First-principles data

Compound & Symmetry & Case & Functional & d$_{min}$(Mo–Mo) [Å] & Minimum Mo–Ta nearest-neighbor distance [Å] & Minimum Mo–C nearest-neighbor distance [Å] & d$_{min}$(Ta–Ta) [Å] & Minimum Ta–C nearest-neighbor distance [Å] & d$_{min}$(C–C) [Å] \\
\hline
TaC & Fm-3m & randomly placed Mo atoms on Ta sites, 12.0 per 100 lattice sites, or 24% of the Ta sites & DFT (PBEsol) & 2.81 & 2.94 & 2.07 & 3.04 & 2.14 & 2.98 \\